| crystal | symmetry | method | E$_{f}$ [eV/atom] |
|---|---|---|---|
| Sc$_{3}$Rh$_{2}$ | P4/mmm | r2SCAN | -0.84 |
| Zr3Ag2 | I4/mmm | r2SCAN | -0.05 |
| Fr$_{2}$HgCl$_{4}$ | I4/mmm | r²SCAN+rVV10 | -1.71 |
| VPd15In4 | P4/mmm | r2SCAN | -0.45 |
| Sb$_{2}$S$_{6}$O$_{21}$ | P-1 | r²SCAN+rVV10 | -1.33 |
| K2CuCrS4 | Fddd | r²SCAN+rVV10 | -0.97 |
| CeCmCl$_{5}$ | P2$_{1}$/m | r²SCAN+U | -2.51 |
| MgRh2Zn | P4/mmm | r2SCAN | -0.46 |